polar Pca2₁ Hf0.5Zr0.5O2 containing Ga on 6.25% of cation sites together with compensating O-site vacancies on 1.56% of O sites ((001)-oriented film, ε = 0% (biaxial), one Hf15Zr15Ga2O63 special quasirandom structure, monodomain, x1 along the long cell axis, x3 along P referenced to fluorite) was studied in r2SCAN (remark: not checked against measurements), where its elastic tensor component C11 equals 316 GPa, its elastic tensor component C22 equals 387 GPa, its elastic tensor component C33 equals 395 GPa, its elastic tensor component C23 equals 131 GPa, its elastic tensor component C13 equals 95 GPa and its elastic tensor component C12 equals 123 GPa.
The reaction SiHCl3(g) → SiCl3* + H* (dissociative adsorption) at two neighbouring top atoms (bare Si and bare Si) on otherwise H-covered Si(111) (1.15 nm² cell) was studied in transition-state theory on HSE06-D3(BJ)//r2SCAN+rVV10 (remark: r2SCAN+rVV10 missed its lab check on barriers), where its log10 r (r in s⁻¹ per free site), from the gas phase at 1 Torr and 400 °C equals 4.1, its log10 r (r in s⁻¹ per free site), from the gas phase at 1 Torr and 600 °C equals 3.6, its log10 r (r in s⁻¹ per free site), from the gas phase at 1 Torr and 800 °C equals 3.4, its log10 r (r in s⁻¹ per free site), from the gas phase at 1 Torr and 1000 °C equals 3.3, its log k (base 10, s⁻¹) referenced to the adsorbed state, T = 400 °C equals 11.3 and its log k (base 10, s⁻¹) referenced to the adsorbed state, T = 600 °C equals 11.6.
An O atom (bonded to 3 In and 1 Ga; to 2 In and 1 Ga without the defect; 3.18 Å from the defect) at an O vacancy holding one H (charge +1; as H on metal; the missing O was bonded to 3 In; nearest metals In at 2.1 Å, In at 2.3 Å, In at 2.4 Å, In at 2.9 Å and Zn at 3.2 Å) in amorphous In-Ga-Zn-O (In:Ga:Zn = 10:1:1) was studied in LAK on r2SCAN geometries (remark: such values missed their lab check; a learned potential made the glass; the sign means little, as η is near 1), where its nuclear quadrupole coupling constant C_Q of ¹⁷O equals -4.12 MHz.
Within HSE06, a normal Si-Si bond near the interface between SiO2 and Si0.75Ge0.25(001) strained to the Si lattice constant (1.6 Å into the Si0.75Ge0.25 from interface 1, total charge 0, reaction: among the atoms of Si-Si + H2O, a step that breaks Si-Si and O-H and forms Si-O, Si-H and Si-O) (remark: one path at one site in one model; a more direct path may be much lower; not checked against measurements) is found to have an E_a (forward) of 2.46 eV and a reverse barrier of 2.15 eV.